{"compound": "Na2Sr2Zn", "space_group": "I4/mmm, #139", "method": "r2SCAN meta-GGA", "nearest-neighbour Sr–Zn distance [Å]": 3.35, "Na–Na nearest-neighbor distance [Å]": 3.69}